B3LYP-D4/C-PCM predicts that the second transition state in the aqueous cleavage of the Si-Si bond of SiH2-SiH2 in the ring SiH2(SiH2)4 (a cluster model of amorphous silicon) by OH⁻ (3 further explicit waters, etchant at 1 mol/L, associative path; at this point: Si-Si breaks) has a Si-Si distance (bond to the leaving group) of 2.494 Å and a magnitude of the imaginary frequency of 104 cm-1. B3LYP-D4/C-PCM predicts that the second intermediate in the aqueous oxidation of the Si-Si bond of Si(OH)3-SiH(SiH3)2 (a cluster model of silicon) by peracetic acid (3 further explicit waters, etchant at 1 mol/L, multistep oxidation; at this point: adduct) has a Si-Si distance (bond to the leaving group) of 2.360 Å. B3LYP-D4/C-PCM predicts that the intermediate in the aqueous cleavage of the Si-Si bond of SiH(SiH3)2-SiH3 (a cluster model of silicon) by HF (1 further explicit water, etchant at 1 mol/L, associative path; at this point: adduct) has a Si-Si distance (bond to the leaving group) of 2.566 Å, a Si-F distance (new bond) of 1.773 Å and an angle between the new bond and the bond to the leaving group of 173 degrees. B3LYP-D4/C-PCM predicts that the second intermediate in the aqueous cleavage of the Si-Si bond of SiF3-SiH2CH3 (a cluster model of carbon-doped silicon) by HF2⁻ (3 further explicit waters, etchant at 1 mol/L, associative path; at this point: adduct) has a Si-Si distance (bond to the leaving group) of 2.377 Å. B3LYP-D4/C-PCM predicts that INT2 for cleavage of the Si-Si bond of the silicon model cluster Si(SiH3)(OH)2-SiH3 by F⁻ in aqueous solution (6 further explicit waters, etchant at 1 mol/L, associative path; at this point: with the bond broken and a new group on the center) has a Si-Si distance (bond to the leaving group) of 4.187 Å, a Si-F distance (new bond) of 1.644 Å and an angle between the new bond and the bond to the leaving group of 86 degrees. B3LYP-D4/C-PCM predicts that the fourth transition state in the aqueous cleavage of the Si-Si bond of SiF3-SiH2F (a cluster model of silicon) by HF2⁻ (3 further explicit waters, etchant at 1 mol/L, associative path; at this point: Si-Si breaks and H transfer) has a Si-Si distance (bond to the leaving group) of 3.177 Å and a magnitude of the imaginary frequency of 68 cm-1. B3LYP-D4/C-PCM predicts that the first TS in HF2⁻-mediated Si-Si bond cleavage of the silicon cluster SiH(SiH3)2-SiH3 in water (4 further explicit waters, etchant at 1 mol/L, associative path; at this point: Si-F forms and 2 H transfers) has a Si-Si distance (bond to the leaving group) of 2.340 Å, a magnitude of the imaginary frequency of 124 cm-1, a Si-F distance (forming bond) of 2.077 Å and an angle between the forming bond and the bond to the leaving group of 88 degrees. B3LYP-D4/C-PCM gives the second intermediate in the aqueous cleavage of the Si-Si bond of Si(OH)3-SiF3 (a cluster model of silicon) by HF2⁻ (3 further explicit waters, etchant at 1 mol/L, associative path; at this point: with the bond broken and a new group on the center) a Si-Si distance (bond to the leaving group) of 5.062 Å, a Si-F distance (new bond) of 1.615 Å and an angle between the new bond and the bond to the leaving group of 109 degrees. B3LYP-D4/C-PCM predicts that the third transition state in the aqueous cleavage of the Si-Si bond of Si(OH)3-Si(SiH3)2GeH3 (a cluster model of SiGe) by OH⁻ (3 further explicit waters, etchant at 1 mol/L, associative path; at this point: H transfer) has a Si-Si distance (bond to the leaving group) of 3.941 Å and a magnitude of the imaginary frequency of 1391 cm-1. B3LYP-D4/C-PCM gives the second transition state in the aqueous cleavage of the Si-Si bond of SiH(OSiH3)2-SiH3 (a cluster model of silicon's native oxide) by HF with H3O⁺ (3 further explicit waters, etchant at 1 mol/L, its parts already together, associative path; at this point: Si-Si breaks and H transfer) a Si-Si distance (bond to the leaving group) of 3.250 Å and a magnitude of the imaginary frequency of 188 cm-1. B3LYP-D4/C-PCM gives the transition state in the aqueous oxidation of the Si-Si bond of SiH-Si at a corner of a ten-atom cage cut from silicon and capped with H, as on a (111) face (a cluster model of silicon) by H2SO5 (3 further explicit waters, etchant at 1 mol/L, its parts already together, one-step oxidation; at this point: 2 Si-O bonds form, Si-Si breaks, O-O breaks and 2 H transfers) a Si-Si distance (bond to the leaving group) of 2.441 Å, a magnitude of the imaginary frequency of 535 cm-1, a Si-O distance (forming bond) of 2.602 Å and an angle between the forming bond and the bond to the leaving group of 43 degrees. B3LYP-D4/C-PCM predicts that the first transition state in the aqueous cleavage of the Si-Si bond of SiF3-Si(GeH3)3 (a cluster model of SiGe) by water (3 further explicit waters, in pure water, associative path; at this point: Si-O forms and H transfer) has a Si-Si distance (bond to the leaving group) of 2.343 Å, a magnitude of the imaginary frequency of 208 cm-1, a Si-O distance (forming bond) of 2.248 Å and an angle between the forming bond and the bond to the leaving group of 178 degrees. B3LYP-D4/C-PCM predicts that SiF3–SiH2F in an aqueous environment (before any attack on the bond shown by the dash) has a Si-Si distance (bond to the leaving group) of 2.347 Å. B3LYP-D4/C-PCM gives the third transition state in the aqueous oxidation of the Si-Si bond of Si(SiH3)(OH)2-SiH3 (a cluster model of silicon) by H2O2 (2 further explicit waters, etchant at 1 mol/L, multistep oxidation; at this point: Si-O forms, Si-Si breaks, O-O breaks and H transfer) a Si-Si distance (bond to the leaving group) of 2.464 Å and a magnitude of the imaginary frequency of 401 cm-1. B3LYP-D4/C-PCM gives the intermediate in the aqueous oxidation of the Si-Si bond of SiH(SiH3)(OH)-SiH3 (a cluster model of silicon) by H2O2 with F⁻ (3 further explicit waters, etchant at 1 mol/L, its parts already together, multistep oxidation; at this point: adduct) a Si-Si distance (bond to the leaving group) of 2.363 Å.